DFT results

Q: What does ωB97M-V//r2SCAN+rVV10 give for amorphous SiO2 bearing 4.1 OH per nm², with adsorbed NH (coverage 0.69 × 10¹⁴ cm⁻², molecular state) (remark: the same calculation in r2SCAN+rVV10 missed its lab check; one small patch, and a learned potential made the glass; the surface is metastable, as it has a lower form; at best metastable, as a reacted form is lower in r2SCAN+rVV10)?
A: The adsorption energy (negative if bound) is -0.33 eV.